## amorphous GaZnO_x (Ga/Zn = 1/2), O atom (bonded to 2 Ga and 1 Zn; 3.08 Å from the defect) at an O vacancy holding one H (charge -1; as H on metal; the missing O was bonded to 1 Ga and 2 Zn; nearest metals Zn at 1.5 Å, Ga at 1.6 Å, Zn at 1.9 Å, Ga at 3.2 Å and Zn at 3.2 Å)
HSE06 on r²SCAN geometries results
remark: such values missed their lab check; a learned potential made the glass; metals trap two of the electrons, and in HSE06 such forms are almost never as stable as charge +1
¹⁷O quadrupolar coupling constant C_Q: 4.76 MHz